Calculated properties

According to r2SCAN+rVV10, the reaction B-C + HBr → B-Br + H-C of one molecule with one B-C bond in amorphous Si28B24N54C8H10 cell representing SiBCN with 8 at.% H (at one 1.57 Å bond picked as typical, with the attacked B bonded to 2 N and 1 C, and the leaving C to 2 B and 2 Si at angles of 108°, 113° and 114° to the bond, with the molecule beside it, before it reacts) (remark: the glass is a bond-switching model) has a B(attacked)–C(leaving) distance of 1.61 angstrom, a B–Br distance (attacked atom to the molecule's Br) of 2.16 angstrom, a distance between the attacking molecule's bromine and the transferring hydrogen of 1.48 angstrom and a C(leaving)–H(transferred) distance of 3.85 angstrom.